## ordered MgSnP₀.₅As₁.₅ (P1)
hybrid DFT (HSE06) results
calculated energy band gap: 1.47 eV

## CrV₂CN₂ (Fmmm)
PBEsol+DMFT results
calculated energy band gap: 0.00 eV

## C8H28F10N4O2Ti2 (P21/c), at 2.5 GPa
DFT (r2SCAN) results
remark: not the ground state
calculated energy band gap: 0.81 eV

## LaTaN₂O (Fmmm), Fmmm input geometry
HSEsol results
calculated energy band gap: 1.56 eV
measured: LaTaN2O (perovskite): optical gap = 2.0 eV (powder, 298 K, diffuse reflectance onset)